Calculated properties

formula	space group	case	theory	remark	formation energy with the Fermi level at midgap [eV]	q minimizing the formation energy E_f(q) at E_F = E_g/2 above the VBM [e]	defect formation energy of the 0 charge state for E_F at the valence band edge [eV]	defect formation energy of the -1 charge state for E_F at the valence band edge [eV]
ordered AlSb0.125As0.875	F-43m	Ni replacing Al (Ni_Al), site 16e of an ordered alloy, neighbours 3×As and 1×Sb, ⟨d⟩ = 2.49 Å, all Δμ = 0 (elemental references)	HSE06	a hybrid suits this metal reservoir poorly; not checked against measurements	1.50	-1	1.85	2.34